Calculated properties

Crystal  Functional  Remark  Static dielectric constant
a-HfTiOx (Hf:Ti = 57:43)  DFT (r2SCAN)  a learned potential made the glass  24.422
a-Zr₀.₅₉Si₀.₃₁La₀.₁Ox  DFT (r2SCAN)  a learned potential made the glass  16.462
amorphous Ge25Si6Te41Se28  DFT (r2SCAN)  a learned potential made the glass  13.698
amorphous Si41H29N25C5 at 1.886 g/cm³  DFT (r2SCAN)  a learned potential made the glass  6.747
amorphous hafnium aluminum oxynitride (Hf₀.₅₂Al₀.₄₈O₁.₂₈N₀.₃₂)  DFT (r2SCAN)  a learned potential made the glass  15.261
amorphous hafnium zirconium aluminum oxynitride (Hf₀.₅Zr₀.₃₄Al₀.₁₆O₁.₃₂₆N₀.₃₉₆)  DFT (r2SCAN)  a learned potential made the glass  21.571
amorphous Y51Si32Zr17 oxide  DFT (r2SCAN)  a learned potential made the glass  13.682
a-GeTiZrOx (Ge:Ti:Zr = 50:26:24)  DFT (r2SCAN)  a learned potential made the glass  14.636
a-Al₀.₆₈Ti₀.₂₂Si₀.₁Ox  DFT (r2SCAN)  a learned potential made the glass  11.928
a-Zr₀.₄₇Hf₀.₂₉Y₀.₁₉Ti₀.₀₅Ox  DFT (r2SCAN)  a learned potential made the glass  22.332
a-NbTaOx (Nb:Ta = 51:49)  DFT (r2SCAN)  a learned potential made the glass  22.280
a-Ge₀.₄₄Te₀.₂₈Se₀.₂₃Sb₀.₀₅  DFT (r2SCAN)  a learned potential made the glass  29.218
a-Ti₀.₃Zr₀.₂₈Si₀.₂₆Nb₀.₁₆Ox  DFT (r2SCAN)  a learned potential made the glass  16.629
a-In₀.₆₃Ge₀.₂₈Sn₀.₀₉Ox  DFT (r2SCAN)  a learned potential made the glass  14.106
a-Si₀.₆₃Mg₀.₂₇Al₀.₁Ox  DFT (r2SCAN)  a learned potential made the glass  5.526
amorphous aluminum zirconium oxynitride (Al₀.₈Zr₀.₂O₁.₂₄₄N₀.₂₃₇)  DFT (r2SCAN)  a learned potential made the glass  11.735
a-Ti₀.₆₉Nb₀.₂Si₀.₀₆La₀.₀₅Ox  DFT (r2SCAN)  a learned potential made the glass  26.928
amorphous Zn76Ge15Si9 oxide  DFT (r2SCAN)  a learned potential made the glass  11.637
a-Si₀.₆₂Zr₀.₂₁Ca₀.₁₂Zn₀.₀₅Ox  DFT (r2SCAN)  a learned potential made the glass  8.517
a-Sn₀.₅₃Zn₀.₄Ge₀.₀₇Ox  DFT (r2SCAN)  a learned potential made the glass  14.437
a-Si₀.₈₇B₀.₁₃Ox  DFT (r2SCAN)  a learned potential made the glass  3.682
a-Hf₀.₅₁La₀.₄Y₀.₀₉Ox  DFT (r2SCAN)  a learned potential made the glass  20.925
a-SiCNH (atomic ratio Si:C:N:H = 34:20:28:18, 2.262 g/cm3)  DFT (r2SCAN)  a learned potential made the glass  6.975
amorphous tin hafnium oxide (Hf/(Sn+Hf) = 0.2)  DFT (r2SCAN)  a learned potential made the glass  14.995